Relaxed structures from a DFT study of interstitial H in amorphous In-W-Zn oxide (In:W:Zn = 3:1:2)

They can include metastable forms and reference structures, such as a clean host or a free molecule. Learned potentials proposed many of the starting structures, and made any amorphous part.

A periodic cell (HIn30O95W10Zn20, charge +1), relaxed in r2SCAN:
156
Lattice="12.6643 0 0 0 12.6643 0 0 0 12.6643" pbc="T T T"
O 6.81 4.129 0.005
O 5.356 9.257 0.058
O 9.001 0.609 0.171
W 2.456 2.748 0.174
O 2.001 4.584 0.217
Zn 5.272 0.974 0.347
O 10.417 8.771 0.269
O 3.309 1.014 0.351
In 8.021 2.401 0.351
In 1.982 12.018 0.438
O 5.429 11.706 0.451
W 4.952 7.53 0.663
O 8.169 10.042 0.72
In 8.002 5.669 0.877
Zn 0.299 5.011 1.234
O 0.621 10.451 1.234
O 9.338 4.111 1.256
O 4.317 5.865 1.386
Zn 10.426 12.641 1.395
O 1.641 2.493 1.735
In 5.408 3.995 1.704
In 1.131 8.378 1.734
O 6.271 2.002 1.766
O 11.937 3.294 1.754
O 8.423 7.452 1.813
W 9.427 8.942 1.795
In 6.379 10.35 1.822
O 3.272 8.218 1.859
O 5.81 8.014 2.219
O 1.13 6.336 2.351
H 3.632 8.935 2.426
O 9.56 1.911 2.502
O 6.922 5.184 2.647
O 2.071 12.396 2.556
O 11.802 0.214 2.672
W 10.463 3.421 2.671
O 9.951 10.667 2.719
O 10.685 8.114 2.89
O 7.386 12.018 3.043
In 3.03 5.915 3.104
O 3.79 3.724 3.238
O 10.664 5.4 3.209
O 7.904 9.436 3.207
O 4.742 10.23 3.208
In 0.334 11.211 3.196
In 2.557 1.783 3.441
Zn 3.53 11.607 3.439
O 1.204 9.31 3.591
In 6.472 1.127 3.694
In 6.814 6.931 3.721
O 4.335 0.725 3.932
W 8.706 11.061 4.128
O 10.972 3.07 4.441
O 4.759 6.164 4.391
W 10.577 6.766 4.416
O 9.547 12.528 4.63
In 11.617 0.894 4.666
O 6.657 2.928 4.691
O 8.865 7.081 4.676
O 1.052 1.746 4.797
In 5.015 4.138 5.026
Zn 1.028 8.092 5.018
In 5.396 9.573 5.039
O 2.089 6.498 5.094
O 12.202 11.511 5.083
O 11.749 7.994 5.173
O 7.088 10.883 5.308
O 2.389 11.431 5.293
O 6.502 7.939 5.524
O 9.402 9.904 5.492
Zn 4.362 0.437 5.871
O 10.843 5.669 5.88
O 6.362 0.632 5.961
Zn 1.539 4.96 6.042
Zn 3.873 6.841 6.04
O 3.649 8.834 6.134
In 11.43 10.058 6.239
O 3.333 4.233 6.274
Zn 8.163 8.616 6.357
O 4.719 11.136 6.361
In 10.873 3.531 6.584
O 9.322 2.127 6.674
In 7.295 2.472 6.732
W 2.705 10.372 6.662
O 11.781 1.428 6.754
O 1.104 9.405 6.807
In 1.22 1.834 6.874
O 3.28 1.416 7.017
O 6.115 4.301 6.964
O 0.352 3.874 7.052
W 6.694 11.629 7.091
O 8.317 12.195 7.425
O 8.481 7.188 7.603
O 11.103 8.623 7.741
O 6.933 9.911 7.731
O 4.583 6.437 7.776
In 6.751 6.126 7.928
O 0.312 6.313 7.904
In 10.093 0.633 8.011
In 10.433 6.565 8.012
O 11.162 11.418 7.987
In 4.223 4.211 8.197
O 9.94 4.559 8.212
O 2.691 11.287 8.182
O 5.714 12.45 8.427
O 7.635 2.164 8.776
O 2.184 3.892 8.849
In 0.349 8.314 8.777
O 1.355 0.952 8.884
In 3.549 0.735 8.966
W 0.721 4.866 9.008
Zn 10.416 9.953 9.101
O 4.639 2.517 9.376
Zn 8.726 3.647 9.444
O 2.303 8.316 9.485
In 0.118 11.967 9.461
In 4.274 7.46 9.633
O 6.416 7.585 9.593
Zn 7.134 9.393 9.632
O 7.088 4.805 9.66
O 11.372 0.951 9.777
O 12.125 3.87 9.759
In 6.992 0.579 9.933
O 11.308 7.202 9.966
O 12.299 9.947 9.964
O 8.945 12.534 10.028
Zn 0.204 2.083 10.072
O 4.324 5.264 10.226
O 4.65 9.589 10.17
O 9.046 9.429 10.324
O 1.278 5.858 10.423
O 4.253 12.37 10.671
Zn 7.309 6.363 10.782
O 6.718 11.033 10.836
In 5.685 3.607 10.872
Zn 10.038 1.091 11.179
O 9.382 3.01 11.243
Zn 9.857 7.831 11.185
Zn 2.299 8.87 11.345
O 1.411 2.283 11.501
Zn 12.465 6.762 11.495
W 4.822 10.843 11.453
O 0.754 11.936 11.463
O 6.446 1.672 11.588
Zn 2.964 5.542 11.555
O 8.992 6.182 11.701
In 8.748 11.168 11.702
Zn 10.305 4.52 11.9
O 3.627 7.415 11.882
In 12.208 10.223 12.106
O 3.101 10.448 12.188
O 0.66 8.308 12.3
O 10.688 11.527 12.384
O 6.309 6.726 12.472
O 4.228 3.325 12.585
O 11.704 5.486 12.597

A periodic cell (HIn30O95W10Zn20, charge +1), relaxed in HSE06:
156
Lattice="12.6643 0 0 0 12.6643 0 0 0 12.6643" pbc="T T T"
O 6.806 4.128 0.001
O 5.365 9.256 0.065
O 9.025 0.644 0.169
W 2.456 2.735 0.169
O 2.003 4.558 0.198
O 3.3 1.005 0.329
Zn 5.269 0.979 0.343
In 8.011 2.408 0.329
O 10.399 8.773 0.298
O 5.427 11.707 0.436
In 1.989 12.006 0.432
W 4.947 7.546 0.678
O 8.171 10.078 0.721
In 7.992 5.665 0.895
Zn 0.313 5.029 1.227
O 0.633 10.454 1.233
O 9.326 4.112 1.3
O 4.298 5.88 1.398
Zn 10.442 12.634 1.39
O 1.666 2.489 1.733
In 5.399 4.005 1.688
In 1.166 8.385 1.719
O 6.268 2.014 1.767
O 11.949 3.314 1.797
O 8.39 7.478 1.779
O 3.288 8.287 1.809
W 9.398 8.95 1.802
In 6.39 10.385 1.808
O 5.787 7.998 2.233
O 1.181 6.349 2.331
H 3.657 8.984 2.387
O 9.617 1.907 2.512
O 2.08 12.39 2.547
O 6.901 5.184 2.643
O 11.822 0.197 2.682
W 10.47 3.423 2.686
O 9.932 10.68 2.722
O 10.612 8.128 2.919
In 3.038 5.866 3.12
O 7.387 12.044 3.067
O 3.799 3.722 3.242
O 10.685 5.415 3.227
O 7.885 9.467 3.19
O 4.765 10.255 3.19
In 0.352 11.2 3.194
In 2.552 1.774 3.44
Zn 3.545 11.625 3.442
O 1.184 9.29 3.577
In 6.46 1.143 3.693
In 6.777 6.913 3.727
O 4.331 0.747 3.942
W 8.71 11.074 4.123
O 4.764 6.133 4.401
W 10.546 6.759 4.428
O 10.95 3.079 4.458
O 9.551 12.52 4.64
In 11.644 0.887 4.651
O 6.662 2.92 4.71
O 8.831 7.045 4.661
O 1.064 1.75 4.799
In 5.029 4.126 5.035
Zn 1.019 8.054 4.991
In 5.413 9.609 5.014
O 2.103 6.47 5.094
O 12.204 11.491 5.073
O 11.736 7.972 5.154
O 7.106 10.897 5.315
O 2.408 11.415 5.289
O 6.481 7.964 5.489
O 9.402 9.902 5.471
Zn 4.368 0.431 5.885
O 10.803 5.679 5.888
O 6.364 0.638 5.971
Zn 1.576 4.913 6.039
Zn 3.896 6.857 6.035
O 3.671 8.844 6.11
In 11.42 10.05 6.224
O 3.362 4.19 6.277
Zn 8.144 8.606 6.334
O 4.741 11.136 6.354
In 10.872 3.54 6.595
W 2.715 10.355 6.648
O 11.782 1.416 6.725
In 7.293 2.463 6.746
O 9.325 2.152 6.764
O 1.129 9.391 6.798
In 1.209 1.816 6.874
O 3.25 1.378 7.027
O 6.124 4.302 6.972
O 0.349 3.862 7.051
W 6.708 11.636 7.092
O 8.318 12.214 7.426
O 8.469 7.181 7.593
O 11.126 8.617 7.728
O 6.949 9.934 7.734
O 4.593 6.433 7.779
O 0.287 6.308 7.923
In 10.13 0.607 7.984
In 6.754 6.115 7.954
In 10.418 6.576 8.024
O 11.173 11.403 7.984
In 4.234 4.215 8.199
O 9.959 4.574 8.226
O 2.715 11.255 8.16
O 5.731 12.449 8.421
O 7.551 2.201 8.794
O 2.186 3.936 8.822
In 0.359 8.316 8.769
O 1.348 0.922 8.881
In 3.539 0.734 8.969
W 0.715 4.871 9.008
Zn 10.439 9.924 9.104
O 4.592 2.524 9.387
Zn 8.716 3.647 9.431
O 2.302 8.286 9.485
In 0.105 11.959 9.48
In 4.278 7.447 9.635
O 6.412 7.579 9.598
Zn 7.139 9.386 9.632
O 12.145 3.852 9.745
O 7.078 4.809 9.672
O 11.367 0.937 9.763
In 6.991 0.583 9.926
O 11.284 7.225 9.969
O 12.317 9.942 9.967
O 8.926 12.544 10.041
Zn 0.209 2.066 10.069
O 4.33 5.26 10.222
O 4.647 9.574 10.19
O 9.049 9.438 10.327
O 1.261 5.846 10.424
O 4.258 12.343 10.645
Zn 7.274 6.35 10.813
O 6.713 11.025 10.843
In 5.68 3.595 10.861
Zn 10.02 1.121 11.158
O 9.375 3.033 11.243
Zn 9.839 7.839 11.211
Zn 2.313 8.867 11.342
W 4.83 10.837 11.444
O 1.401 2.268 11.517
Zn 12.457 6.777 11.488
O 0.748 11.929 11.472
O 6.442 1.673 11.577
Zn 2.968 5.548 11.556
O 8.969 6.19 11.726
In 8.755 11.173 11.695
Zn 10.289 4.551 11.911
O 3.637 7.412 11.885
In 12.214 10.229 12.115
O 3.115 10.457 12.184
O 0.661 8.324 12.302
O 10.684 11.509 12.386
O 6.288 6.724 12.5
O 4.223 3.312 12.585
O 11.709 5.496 12.598

A periodic cell (In30O95W10Zn20), relaxed in r2SCAN:
155
Lattice="12.6643 0 0 0 12.6643 0 0 0 12.6643" pbc="T T T"
O 5.41 9.244 0.021
O 6.859 4.019 0.065
O 8.954 0.471 0.156
W 2.426 2.742 0.174
O 2.006 4.574 0.197
Zn 5.202 0.945 0.342
O 3.252 0.988 0.343
O 10.419 8.729 0.271
In 7.958 2.248 0.423
O 5.43 11.691 0.429
In 1.963 11.978 0.416
O 8.185 10.043 0.714
W 4.798 7.61 0.777
In 7.849 5.717 0.858
Zn 0.295 5.043 1.227
O 0.586 10.441 1.216
O 9.548 4.65 1.45
O 4.284 5.831 1.444
Zn 10.411 12.522 1.351
O 3.231 8.234 1.494
O 1.625 2.508 1.746
O 11.904 3.296 1.727
In 5.374 3.973 1.711
In 1.174 8.38 1.716
O 6.172 1.946 1.792
O 8.388 7.471 1.812
W 9.423 8.925 1.796
In 6.391 10.347 1.792
O 9.329 2.181 2.234
O 1.158 6.337 2.347
O 5.781 8.014 2.281
O 2.02 12.38 2.545
O 11.734 0.24 2.645
W 10.432 3.542 2.62
O 6.888 5.128 2.67
O 9.963 10.684 2.699
O 10.645 8.13 2.936
O 7.42 12.05 3.038
In 3.008 5.809 3.139
O 7.917 9.462 3.199
O 4.862 10.38 3.226
In 0.27 11.207 3.164
O 3.754 3.679 3.277
In 2.517 1.754 3.449
O 11.083 5.436 3.358
Zn 3.474 11.554 3.388
O 1.204 9.325 3.566
In 6.406 1.096 3.721
In 6.809 6.876 3.733
O 4.277 0.7 3.943
W 8.703 11.067 4.111
O 10.795 3.042 4.402
O 4.755 6.117 4.421
W 10.641 6.765 4.466
O 8.88 6.937 4.587
O 9.553 12.531 4.631
In 11.572 0.907 4.654
O 6.628 2.897 4.72
O 0.996 1.75 4.788
Zn 1.076 8.108 4.995
In 5.402 9.551 4.984
In 4.993 4.101 5.061
O 2.087 6.483 5.093
O 12.19 11.519 5.065
O 11.793 8.018 5.192
O 7.095 10.884 5.298
O 2.389 11.424 5.29
O 6.518 7.939 5.499
O 9.404 9.885 5.474
Zn 4.317 0.39 5.871
O 6.318 0.612 5.969
O 10.826 5.706 5.99
Zn 3.877 6.824 6.049
Zn 1.512 4.974 6.07
O 3.639 8.812 6.079
In 11.422 10.061 6.229
O 3.304 4.215 6.301
Zn 8.162 8.605 6.349
O 4.719 11.088 6.359
In 10.822 3.532 6.587
W 2.721 10.358 6.649
O 11.741 1.433 6.747
O 9.284 2.115 6.701
In 7.26 2.438 6.772
O 1.109 9.403 6.789
In 1.185 1.829 6.872
O 3.241 1.386 7.011
O 0.317 3.86 7.039
O 6.095 4.263 7.005
W 6.682 11.598 7.08
O 8.295 12.192 7.415
O 8.461 7.156 7.572
O 11.091 8.608 7.725
O 6.948 9.884 7.717
O 4.578 6.412 7.783
O 0.367 6.294 7.888
In 10.06 0.627 8.033
In 6.754 6.079 7.972
In 10.393 6.538 8.043
O 11.141 11.415 7.978
In 4.203 4.163 8.222
O 2.705 11.275 8.169
O 9.893 4.522 8.256
O 5.694 12.413 8.414
In 0.352 8.306 8.73
O 7.613 2.153 8.829
O 2.155 3.81 8.844
O 1.325 0.931 8.879
In 3.526 0.69 8.963
W 0.729 4.845 9.004
Zn 10.407 9.925 9.085
O 4.641 2.445 9.373
O 2.297 8.331 9.433
Zn 8.717 3.625 9.534
In 0.08 11.961 9.46
In 4.272 7.445 9.622
O 6.412 7.569 9.565
Zn 7.108 9.379 9.627
O 12.11 3.878 9.748
O 7.091 4.788 9.721
O 11.351 0.959 9.789
In 6.961 0.526 9.936
O 11.29 7.186 9.948
O 12.286 9.926 9.928
O 8.947 12.54 10.004
Zn 0.187 2.087 10.063
O 4.68 9.59 10.123
O 4.341 5.158 10.202
O 9.035 9.404 10.306
O 1.317 5.836 10.4
O 4.253 12.344 10.675
O 6.727 11.039 10.803
In 5.697 3.547 10.881
Zn 7.158 6.368 10.865
Zn 10.011 1.084 11.194
Zn 9.825 7.803 11.183
Zn 2.313 8.795 11.329
O 9.361 2.991 11.386
Zn 12.486 6.752 11.443
W 4.815 10.799 11.45
O 0.748 11.899 11.44
O 1.361 2.269 11.518
O 6.421 1.614 11.603
Zn 3.018 5.524 11.558
O 8.925 6.186 11.694
O 3.678 7.374 11.722
In 8.742 11.142 11.673
Zn 10.228 4.586 11.977
In 12.21 10.167 12.068
O 3.092 10.415 12.15
O 0.656 8.291 12.273
O 10.702 11.481 12.322
O 11.771 5.437 12.511
O 6.172 6.664 12.521
O 4.218 3.283 12.589

A periodic cell (HIn30O95W10Zn20, charge -1), relaxed in r2SCAN:
156
Lattice="12.6643 0 0 0 12.6643 0 0 0 12.6643" pbc="T T T"
O 11.673 5.451 0.004
O 9.042 0.69 0.229
O 10.344 8.852 0.213
Zn 5.105 1.085 0.257
O 3.176 1.274 0.297
In 7.914 2.43 0.314
O 5.356 11.828 0.414
In 2.049 12.105 0.376
W 2.089 2.915 0.591
O 8.148 10.168 0.729
In 7.915 5.681 0.826
W 4.866 7.76 0.777
O 9.159 4 1.11
O 0.519 10.379 1.188
O 4.135 6.071 1.347
O 1.637 4.54 1.409
Zn 10.434 12.595 1.367
In 5.263 4.126 1.494
O 3.288 8.689 1.453
O 6.126 2.129 1.623
In 1.189 8.389 1.595
Zn 12.381 4.91 1.657
O 8.403 7.482 1.796
W 9.405 8.975 1.797
In 6.401 10.591 1.822
O 1.454 1.985 1.984
O 11.454 3.191 2.006
H 1.455 6.771 2.311
O 5.747 8.068 2.323
O 6.79 5.207 2.53
O 2.248 11.964 2.475
O 11.794 0.244 2.639
O 9.958 10.782 2.68
O 8.717 2.089 2.845
O 10.713 8.249 2.811
W 9.961 3.396 2.946
Zn 3.151 10.197 2.856
O 3.857 3.782 3.104
In 2.955 5.71 3.064
In 0.251 11.177 3.091
O 7.447 12.131 3.062
O 7.937 9.52 3.193
O 12.038 5.943 3.279
O 4.933 10.519 3.304
In 2.585 1.158 3.515
In 6.65 1.37 3.544
O 9.641 5.064 3.515
O 1.438 9.367 3.513
In 6.929 6.903 3.691
O 4.543 1.011 3.981
W 8.742 11.144 4.111
O 4.78 6.153 4.344
W 10.818 6.711 4.37
O 10.747 2.85 4.582
O 9.034 7.193 4.565
In 11.681 0.867 4.682
O 9.59 12.588 4.67
O 1.08 1.575 4.832
O 6.744 3.007 4.803
In 5.019 4.117 4.922
O 2.059 6.442 4.942
Zn 1.179 8.174 5.016
In 5.462 9.609 5.039
O 12.184 11.449 4.979
O 11.836 8.071 5.109
O 7.123 10.942 5.342
O 2.21 11.524 5.375
O 6.579 7.947 5.48
O 9.476 9.975 5.452
Zn 4.511 0.474 5.795
O 3.575 8.891 5.845
O 10.971 5.702 5.888
Zn 3.927 6.93 5.904
Zn 1.545 4.959 6.005
O 6.465 0.668 6.058
Zn 8.399 8.455 6.052
O 3.338 4.19 6.197
In 11.501 10.027 6.218
O 4.616 11.131 6.449
In 10.928 3.489 6.647
W 2.746 10.488 6.639
O 1.179 9.324 6.744
O 11.818 1.393 6.805
In 1.27 1.85 6.907
In 7.262 2.54 6.85
O 3.276 1.254 6.974
O 0.396 3.851 7.01
O 6.127 4.407 6.967
O 9.3 2.193 7.108
W 6.796 11.67 7.12
O 8.431 12.127 7.522
O 8.556 7.266 7.551
O 4.584 6.571 7.679
O 11.189 8.605 7.738
O 6.813 9.964 7.756
In 6.786 6.262 7.876
O 0.469 6.285 7.999
In 10.472 6.598 8.031
O 11.3 11.389 7.962
In 10.232 0.578 8.115
In 4.241 4.342 8.096
O 10.064 4.609 8.204
O 2.359 11.27 8.221
O 5.761 12.496 8.434
In 0.446 8.345 8.716
O 2.249 3.88 8.797
In 3.639 0.809 8.95
O 1.463 1.098 9.015
O 7.351 2.385 8.985
W 0.827 4.858 9.113
Zn 10.518 9.961 9.091
O 4.602 2.611 9.258
Zn 8.856 3.684 9.386
In 0.357 11.954 9.39
O 2.347 8.292 9.463
O 7.32 5.003 9.563
In 4.321 7.496 9.607
O 6.445 7.659 9.562
Zn 7.178 9.445 9.598
O 12.204 3.805 9.703
O 11.502 0.872 9.852
O 12.404 9.969 9.933
In 7.033 0.552 9.962
O 11.373 7.187 9.99
O 9.01 12.616 10.04
O 4.525 5.282 10.075
O 4.685 9.674 10.09
Zn 0.279 2.046 10.281
O 9.103 9.463 10.274
In 5.989 3.574 10.491
O 1.422 5.657 10.641
O 4.277 12.45 10.664
O 6.763 11.11 10.806
Zn 7.194 6.44 10.862
Zn 10.123 1.109 11.238
O 9.402 2.995 11.159
Zn 9.882 7.82 11.181
Zn 2.341 8.795 11.34
W 4.825 10.873 11.416
Zn 12.503 6.649 11.525
O 0.764 12.028 11.475
O 6.392 1.685 11.558
Zn 3.327 5.441 11.606
O 8.958 6.222 11.712
O 3.7 7.393 11.746
In 8.781 11.167 11.677
O 0.919 2.724 11.955
Zn 10.222 4.488 12.015
In 12.206 10.244 12.033
O 3.076 10.499 12.051
O 0.643 8.29 12.208
O 10.713 11.586 12.316
O 6.639 4.202 12.466
O 3.673 3.757 12.601
O 6.248 6.881 12.556
O 5.432 9.395 12.653

A periodic cell (HIn30O95W10Zn20, charge -1), relaxed in HSE06:
156
Lattice="12.6643 0 0 0 12.6643 0 0 0 12.6643" pbc="T T T"
O 9.072 0.723 0.233
Zn 5.101 1.093 0.248
O 10.299 8.842 0.242
O 3.167 1.263 0.285
In 7.918 2.439 0.312
O 5.347 11.831 0.4
In 2.066 12.104 0.354
W 2.092 2.913 0.614
O 8.133 10.2 0.737
W 4.863 7.77 0.764
In 7.91 5.687 0.85
O 9.143 4.001 1.127
O 0.488 10.336 1.195
O 4.119 6.08 1.323
O 1.628 4.526 1.4
O 3.272 8.675 1.424
Zn 10.448 12.583 1.361
In 5.269 4.144 1.484
O 6.127 2.143 1.613
Zn 12.37 4.916 1.641
In 1.189 8.368 1.576
O 8.369 7.505 1.806
W 9.37 8.989 1.809
In 6.395 10.629 1.818
O 1.52 1.997 2.028
O 11.436 3.201 2.023
H 1.446 6.753 2.299
O 5.714 8.059 2.309
O 2.228 11.931 2.445
O 6.777 5.231 2.534
O 11.809 0.217 2.647
O 9.915 10.799 2.684
O 10.657 8.289 2.835
Zn 3.145 10.168 2.83
O 8.707 2.102 2.865
W 9.955 3.387 2.966
O 3.904 3.84 3.102
In 2.998 5.741 3.066
In 0.24 11.138 3.082
O 7.424 12.153 3.086
O 11.98 5.985 3.242
O 7.902 9.548 3.195
O 4.926 10.508 3.281
In 2.567 1.065 3.538
In 6.622 1.389 3.527
O 9.628 5.033 3.545
O 1.434 9.34 3.496
In 6.907 6.932 3.681
O 4.525 1.01 3.993
W 8.723 11.159 4.112
O 4.805 6.173 4.354
W 10.796 6.715 4.373
O 10.749 2.822 4.587
O 9.019 7.175 4.557
In 11.695 0.846 4.676
O 9.583 12.578 4.671
O 6.729 2.986 4.817
O 1.086 1.524 4.852
In 5.054 4.147 4.91
O 2.076 6.423 4.925
Zn 1.161 8.146 4.998
In 5.469 9.662 5.032
O 12.178 11.421 4.967
O 11.811 8.068 5.104
O 6.567 7.994 5.444
O 9.451 9.985 5.444
O 7.115 10.984 5.359
O 2.223 11.501 5.355
Zn 4.514 0.505 5.821
O 3.607 8.909 5.846
O 10.971 5.697 5.862
Zn 3.969 6.96 5.911
Zn 1.609 4.903 5.972
Zn 8.384 8.445 6.04
O 6.454 0.69 6.11
O 3.403 4.187 6.193
In 11.466 10.028 6.209
O 4.613 11.145 6.466
In 10.943 3.486 6.64
W 2.751 10.483 6.623
O 1.21 9.29 6.721
O 11.815 1.383 6.798
In 1.252 1.82 6.919
In 7.28 2.543 6.856
O 3.25 1.238 7.002
O 0.416 3.837 6.987
O 6.169 4.415 6.975
W 6.8 11.691 7.141
O 9.315 2.213 7.155
O 8.568 7.252 7.54
O 8.426 12.152 7.53
O 4.621 6.571 7.685
O 11.216 8.605 7.729
O 6.825 9.995 7.768
In 6.814 6.25 7.906
O 0.422 6.288 8.027
In 10.483 6.607 8.047
O 11.297 11.383 7.963
In 10.246 0.571 8.113
In 4.281 4.354 8.092
O 10.107 4.619 8.195
O 2.309 11.235 8.187
O 5.776 12.501 8.457
In 0.483 8.368 8.672
O 2.277 3.939 8.754
In 3.642 0.848 8.971
O 1.468 1.081 9.031
O 7.347 2.387 8.986
W 0.836 4.857 9.097
Zn 10.541 9.932 9.102
O 4.605 2.633 9.266
Zn 8.879 3.68 9.364
In 0.35 11.947 9.398
O 2.36 8.267 9.45
O 7.339 4.996 9.57
In 4.335 7.489 9.604
O 6.454 7.652 9.569
Zn 7.18 9.443 9.604
O 12.25 3.775 9.681
O 11.502 0.858 9.85
O 12.43 9.962 9.927
In 7.046 0.562 9.968
O 11.321 7.203 9.997
O 4.553 5.282 10.074
O 4.694 9.671 10.102
O 9.001 12.611 10.058
Zn 0.286 2.026 10.307
O 9.102 9.472 10.279
In 6.015 3.57 10.485
O 1.413 5.641 10.623
O 4.269 12.432 10.644
O 6.755 11.114 10.823
Zn 7.171 6.418 10.882
Zn 10.109 1.131 11.226
O 9.402 3.011 11.152
Zn 9.854 7.822 11.203
Zn 2.349 8.786 11.329
W 4.83 10.877 11.405
Zn 12.492 6.657 11.495
O 0.759 12.012 11.482
O 6.403 1.691 11.554
Zn 3.347 5.435 11.602
O 8.93 6.226 11.745
O 3.714 7.39 11.728
In 8.784 11.158 11.675
O 0.912 2.682 12.003
Zn 10.198 4.509 12.031
In 12.218 10.244 12.029
O 3.085 10.508 12.041
O 0.644 8.291 12.193
O 10.706 11.55 12.322
O 6.637 4.207 12.465
O 3.662 3.743 12.614
O 11.676 5.456 12.649
O 6.233 6.884 12.568
O 5.418 9.399 12.654

A periodic cell (In30O95W10Zn20), relaxed in r2SCAN:
155
Lattice="12.6643 0 0 0 12.6643 0 0 0 12.6643" pbc="T T T"
O 6.152 6.856 0.002
O 5.239 9.371 0.136
O 9.071 0.741 0.216
Zn 5.061 1.095 0.239
O 3.132 1.322 0.314
In 7.889 2.443 0.327
O 10.179 8.711 0.371
O 5.296 11.845 0.427
In 2.001 12.151 0.406
W 2.04 2.948 0.595
W 4.728 7.7 0.823
O 8.05 10.126 0.767
In 7.897 5.697 0.85
O 9.181 4.036 1.054
O 0.404 10.365 1.27
Zn 10.431 12.582 1.347
In 5.223 4.072 1.473
O 1.624 4.609 1.455
O 4.121 5.968 1.477
O 2.989 8.41 1.517
O 6.109 2.113 1.617
Zn 12.365 5.053 1.556
In 0.83 8.318 1.765
In 6.327 10.658 1.85
W 9.231 8.947 1.914
O 1.383 2.008 1.967
O 11.524 3.22 1.974
O 8.239 7.427 2.015
O 5.515 8.064 2.431
O 6.809 5.051 2.524
O 2.247 12.003 2.482
O 11.748 0.262 2.646
O 12.556 6.656 2.717
Zn 3.094 10.09 2.739
O 9.861 10.787 2.711
O 8.741 2.235 2.809
W 10.032 3.524 2.852
O 10.522 8.29 3.013
O 3.767 3.617 3.11
In 2.896 5.549 3.105
In 0.293 11.253 3.141
O 7.415 12.179 3.091
O 10.084 5.315 3.242
O 7.792 9.575 3.238
O 4.827 10.549 3.278
In 2.604 1.261 3.487
O 1.422 9.406 3.53
In 6.68 1.429 3.55
In 6.579 6.72 3.645
O 4.549 1.1 4.029
W 8.71 11.181 4.146
W 11.208 6.792 4.294
O 4.728 5.949 4.411
O 10.666 2.942 4.55
In 11.635 0.915 4.65
O 9.532 12.63 4.734
O 1.055 1.608 4.805
O 6.712 3.031 4.847
O 2.083 6.457 4.843
In 5.489 9.552 4.926
In 4.837 3.898 5.015
O 12.17 11.501 5.008
O 12.12 8.15 5.116
Zn 1.454 8.294 5.093
O 11.969 5.428 5.207
O 9.687 6.999 5.194
O 6.654 7.871 5.352
O 9.469 9.95 5.427
O 7.106 10.906 5.363
O 2.22 11.567 5.462
Zn 4.494 0.442 5.799
O 3.587 8.863 5.779
Zn 1.265 5.065 5.95
Zn 3.865 6.837 5.916
Zn 8.438 8.378 6.002
O 6.446 0.654 6.086
O 3.132 4.225 6.233
In 11.486 10.05 6.206
O 4.682 11.088 6.391
In 10.96 3.498 6.599
W 2.821 10.508 6.676
O 11.752 1.418 6.75
In 1.261 1.852 6.88
In 7.187 2.513 6.884
O 1.279 9.358 6.873
O 3.286 1.32 6.962
O 5.979 4.342 7.024
W 6.757 11.632 7.137
O 0.367 3.817 7.154
O 9.274 2.342 7.325
O 8.391 12.135 7.532
O 4.509 6.585 7.697
O 8.372 7.401 7.675
O 11.179 8.64 7.734
O 6.781 9.955 7.817
O 10.033 4.796 7.936
In 6.671 6.234 7.92
O 0.495 6.299 7.983
O 11.266 11.408 7.976
In 10.19 0.583 8.097
In 4.104 4.282 8.13
In 10.268 6.777 8.198
O 2.611 11.328 8.256
O 5.7 12.447 8.449
In 0.438 8.355 8.729
In 3.59 0.75 8.934
O 2.164 3.806 8.937
O 1.388 1.062 8.988
O 7.251 2.328 8.994
W 0.743 4.831 9.087
Zn 10.486 9.99 9.12
Zn 8.87 3.642 9.178
O 4.51 2.568 9.318
O 7.341 4.972 9.52
In 0.252 11.993 9.457
In 4.225 7.489 9.637
O 2.268 8.286 9.616
Zn 7.148 9.364 9.627
O 12.065 3.868 9.732
O 6.339 7.613 9.653
O 11.436 0.917 9.852
In 6.973 0.49 9.979
O 11.279 7.254 10.027
O 12.377 9.99 9.956
O 4.506 5.261 10.06
O 8.953 12.567 10.072
Zn 0.228 2.106 10.247
O 4.596 9.638 10.169
O 9.071 9.451 10.295
In 5.999 3.518 10.446
O 1.354 5.666 10.613
O 4.197 12.417 10.7
Zn 7.072 6.344 10.903
O 6.684 11.038 10.868
O 9.328 3.035 11.023
Zn 10.024 1.172 11.187
Zn 9.806 7.847 11.275
Zn 3.229 5.375 11.518
Zn 12.469 6.653 11.491
Zn 2.271 8.734 11.523
W 4.738 10.86 11.46
O 0.679 12.066 11.538
O 6.379 1.653 11.572
O 8.858 6.243 11.721
In 8.714 11.132 11.705
O 3.636 7.308 11.81
O 0.893 2.776 11.938
Zn 10.144 4.505 11.884
In 12.203 10.245 12.068
O 2.989 10.495 12.138
O 0.526 8.26 12.306
O 6.623 4.2 12.438
O 10.627 11.459 12.386
O 3.622 3.774 12.602
O 11.602 5.417 12.561
